Simulation summary

## Sr2MnCdO2Se2 (Cm, no. 8), fixed Sr2MnZnO2Se2 cell
DFT-r2SCAN results
magnetic moment: 0.00 μB per atom

## Y2AgAuS4 (Pm)
DFT-PBEsol results
formation energy: -1.32 eV per atom

## Cs3Au2I (Immm, no. 71)
vdW-DF3-opt1 results
volume: 47.9 Å³ per atom

## CaMg5As4 (P-3m1)
DFT-PBEsol results
elastic constant C13: 28.34 GPa
elastic constant C33: 90.71 GPa
elastic constant C44: 32.51 GPa
Poisson's ratio (Hill average): 0.263
longitudinal speed of sound in a polycrystal: 5.235 km/s
transverse speed of sound in a polycrystal: 2.970 km/s

## dicobalt nitride (Pnnm, no. 58), (001) in-plane biaxial strain of +2.4%
PET-OMAD-S (machine-learned potential) results
energy relative to the unstrained cell: 11.86 meV/atom
mean in-plane stress, positive in tension: 8.835 GPa

## K2AlGaSe4 (I-4)
MS-PBEl results
formation energy: -1.05 eV per atom

## hafnium dioxide (Pmn2_1, no. 31), +3.38% shear deformation between [100] and [010]
TM results
calculated band gap: 3.73 eV
expt.: unstrained HfO2 (phase not stated): band gap = 6.0 eV

## AuNO2F6 (P2/m, no. 10), at 1.5 gigapascals
HSE06+D3(BJ) results
lowest optical phonon at the zone centre (negative if imaginary): 50.46 cm⁻¹

## In4Al3N7 (R3m, no. 160)
PET-MAD-S 1.6 (machine-learned potential) results
shear modulus (Hill average): 74.41 GPa
Young's modulus (Hill average): 193.8 GPa
elastic constant C11: 276.8 GPa
elastic constant C12: 105.4 GPa
elastic constant C13: 88.32 GPa
elastic constant C33: 357.3 GPa

## MgPtAs (F-43m)
DFT-HSE06 results
calculated band gap: 0.00 eV

## ordered Sn0.5Ge0.5S0.75Se0.25 (Cm, no. 8), (001) in-plane biaxial strain of -2%
DFT (LDA) results
energy relative to the unstrained cell: 4.830 meV/atom
mean in-plane stress, positive in tension: -1.534 GPa

## SnGe3RuP4 (P1, no. 1)
DFT-HSE06 results
formation energy: -0.25 eV per atom

## HfNb3V2N6 (P3m1, no. 156)
DFT (LDA) results
volume: 9.9 Å³ per atom

## ordered Sn0.5Ge0.5 (Cmc2_1, no. 36)
PET-OMAD-S (machine-learned potential) results
formation energy: 0.23 eV per atom

## In4SiGe3O14 (R-3m)
DFT-PBEsol results
electron effective mass: 0.21 electron masses

## CoV (Pm-3m)
PET-OMat-S (machine-learned potential) results
volume: 12.2 Å³ per atom